First-principles data

Task: estimate the r2SCAN result for Y2In3Ga2 [Cmmm].
Answer: Ga–Ga nearest-neighbor distance 2.46 angstrom, In–Ga nearest-neighbor distance 2.69 angstrom, In–In nearest-neighbor distance 2.94 angstrom and Y–Ga nearest-neighbor distance 3.06 angstrom

Q: What does r2SCAN give for β-Rb2C2O4?
A: The C–O nearest-neighbor distance is 1.26 angstrom and the Rb–O nearest-neighbor distance is 2.95 angstrom.

Q: What does r2SCAN+rVV10 give for monoclinic RaTe2 [C2/c, monoclinic]?
A: The mean Bader effective charge QB of Ra is 1.46 e and the mean Bader effective charge QB of Te is -0.73 e.

Task: estimate the r2SCAN+rVV10 result for trigonal Rb3AgMg2Cl8 [P-3m1, trigonal].
Answer: Vzz at the Ag nucleus -2.52 ×10²¹ V/m², asymmetry parameter of the electric field gradient at Ag 0.00, Vzz at the Mg nucleus -1.30 ×10²¹ V/m², asymmetry parameter of the electric field gradient at Mg 0.00, Mg NQCC (absolute value) 6.24 MHz and highest nuclear quadrupole resonance frequency of magnesium 1.87 MHz